Simulation summary

| Formula | Theory | Remark | Rate per path of hopping along the step's foot (25 °C) [s⁻¹] | Rate per path of hopping along the step's foot (100 °C) [s⁻¹] | Rate per path of hopping along the step's foot (250 °C) [s⁻¹] | Rate per path of hopping along the step's foot (400 °C) [s⁻¹] |
|---|---|---|---|---|---|---|
| single Ni adatom at a type-A step edge (square microfacet) of Ir(111) | transition-state theory on RPBE with r²SCAN+rVV10's prefactor | the same calculation in r2SCAN+rVV10 missed its lab check on barriers; functionals disagree on its spin | 1.4 | 500 | 410000 | 1.7e+07 |